LaB$_{2}$O$_{4}$Cl (P$\bar{1}$)
functional: DFT-HSE06
calculated min. direct gap: 6.66 eV
calculated energy gap including spin-orbit interaction: 6.61 eV

C13H13BrCuN2O2 (P-1)
functional: r²SCAN+rVV10
m* of holes at 12° from the a-axis: 27 mₑ

Sc$_{6}$AuSe$_{5}$ (C2/m)
functional: DFT-r2SCAN
ρλ along the worst axis: 38.0 ×10⁻¹⁶ Ω m²

Mg$_{6}$ScLa$_{2}$ (P6/mmm)
functional: DFT-r2SCAN
net spin moment: 0.00 μB/atom